Ag$_{4}$MgP$_{2}$ [P4$_{2}$/mnm]; TASK; density of states N(E) averaged over approximately E$_{F}$ ± 0.4 eV: 0.078 states/eV per atom